First-principles data

At the HISS level, hexagonal Hf2OsIn3 (P6_3/mmc, #194) shows an average DOS within approximately ±0.4 eV of the Fermi level of 0.484 states/eV per atom.